HSE06 gives a nanosheet of Pb3S2Se2Sn (remark: doubtful) a valence band maximum below the vacuum level of 4.83 eV. RPBE gives a sheet of GeBiSbTe4 (+2.4% biaxial strain in its plane) (remark: doubtful) a valence band maximum below the vacuum level of 5.39 eV. BLYP predicts that a nanosheet of BiITe (remark: doubtful) has a valence band maximum below the vacuum level of 5.86 eV. RPBE gives a nanosheet of ordered Zr0.5Ti0.5Se2 (biaxial in-plane strain ε = +2%) a valence band maximum below the vacuum level of 5.50 eV. PW91 gives a nanosheet of ordered In0.5Ga0.5NbS2Se2 (constrained to the ScInNb2S4Se4 lattice) a valence band maximum below the vacuum level of 5.49 eV. PBEsol predicts that a nanosheet of BiSb3Se2Te4 (-0.8% in-plane uniaxial strain perpendicular to the shortest lattice vector) has a valence band maximum below the vacuum level of 5.00 eV. r2SCAN predicts that a sheet of InTe (on the lattice of InSe) has a valence band maximum below the vacuum level of 5.27 eV. PBE+D3(BJ) predicts that a sheet of BiSbSe3 (remark: doubtful) has a valence band maximum below the vacuum level of 5.69 eV. HSEsol gives a nanosheet of SeTeV (constrained to the MoSeTe lattice) (remark: doubtful) a valence band maximum below the vacuum level of 4.97 eV. HSE06 predicts that a nanosheet of Bi2SeTe2 has a valence band maximum below the vacuum level of 5.78 eV. WC gives a sheet of W3S4Se2 (remark: doubtful) a valence band maximum below the vacuum level of 5.29 eV. HSE06@PBE predicts that a nanosheet of Al6S2SeTe3 (remark: doubtful) has a valence band maximum below the vacuum level of 5.87 eV. r2SCAN gives a sheet of CaH4MgO4 a valence band maximum below the vacuum level of 5.02 eV. PBEsol predicts that a nanosheet of FIPb has a valence band maximum below the vacuum level of 6.52 eV. LDA predicts that a nanosheet of CrGeTe3 (biaxial in-plane strain ε = -1.2%) has a valence band maximum below the vacuum level of 4.94 eV. RPBE predicts that a sheet of BiInSeTe2 (remark: doubtful) has a valence band maximum below the vacuum level of 4.95 eV.